formula, space group, theory, result
Sc3AgN, Imma, r2SCAN meta-GGA, mean Bader charge (Sc) 1.54 e; mean Bader charge (Ag) -2.57 e; mean Bader charge (N) -2.04 e
MgCrRh6, P4/mmm, r2SCAN meta-GGA, log moment slope with log volume 1.45; hydrostatic bulk modulus 214 GPa
BaFe2H6, P6/mmm, r2SCAN meta-GGA, wavelength (dip in reflectance) 440 nm; reflectance (dip in reflectance) 19 %
PbFeO4, P2/c, r2SCAN+U, "electrons per atom (filled shells, O 2p) 4.9; band centre from the valence band top (filled shells, O 2p) -2.58 eV"
KNaMgTe2, I-4m2, r2SCAN+rVV10, mean electron effective mass 0.24 m_e
Ba3Y2TcO9, P-3m1, r2SCAN meta-GGA, site moments (Tc) 0.55 μB
Cr2MnFe, F-43m, r2SCAN meta-GGA, mean Bader basin volume (Cr) 12.2 Å³; mean Bader basin volume (Mn) 12.2 Å³; mean Bader basin volume (Fe) 13.8 Å³
Hf3CuSi3, C2/m, r2SCAN meta-GGA, mean Bader basin volume (Hf) 14.5 Å³; mean Bader basin volume (Cu) 13.9 Å³; mean Bader basin volume (Si) 18.4 Å³
RbNbS3, Cmc2_1, r2SCAN+rVV10, mean Bader charge (Rb) 0.85 e; mean Bader charge (Nb) 1.95 e; mean Bader charge (S) -0.93 e
Sr3IrSn3, C2/m, r2SCAN meta-GGA, bulk modulus 46 GPa
BaAgBiS3, P2_1/m, r2SCAN+rVV10, electron mass (along b) 0.19 m_e; electron mass (at 4° from a) 0.60 m_e; electron mass (at 4° from the normal to the ab plane) 9.8 m_e
Ca3PdSb2, Pnma, r2SCAN+rVV10, energy above hull 0.0 meV/atom; cohesive energy 3.91 eV/atom; density 4.74 g/cm³; formation energy with spin-orbit coupling -1.130 eV/atom